Simulation summary

Calculations on Ca4Zn3F14 (P-62m) with r2SCAN yield a volume of 11.9 Å³/atom.
With r2SCAN, we obtain for RbPrW2O8 (C2/c) (remark: 4f levels left out) an energy above hull of 0.0 meV/atom, a density of 7.02 g/cm³ and a formation energy with spin-orbit coupling of -2.721 eV/atom.
With r2SCAN shifted to the HSE06 gap, we obtain for MgSO3 (P21/c) a refractive index at long wavelengths of 1.67, an electronic permittivity of 2.79, a refractive index at 589 nm of 1.69, a birefringence at long wavelengths of 0.076, a birefringence at 589 nm of 0.079 and a Abbe number of 55.
With r2SCAN, we obtain for Bi2ZnO6 (P42/mnm) an elastic constant (C11) of 171 GPa, an elastic constant (C12) of 125 GPa, an elastic constant (C13) of 120 GPa, an elastic constant (C33) of 295 GPa, an elastic constant (C44) of 58.6 GPa and an elastic constant (C66) of 142 GPa.
Calculations on Y8SiP3Te4 (R-3m) with r2SCAN+rVV10 yield a theoretical band gap with spin-orbit coupling of 0.00 eV.
With HSE06, we obtain for NpBr4Cl2 (P-1) a theoretical least direct gap of 1.76 eV.
Calculations on Ba2MnTaO6 (I4/mmm) with r2SCAN+U yield an energy of formation of -3.08 eV/atom.
Calculations on MgRhPt6 (P4/mmm) with r2SCAN yield a bulk modulus of 230 GPa.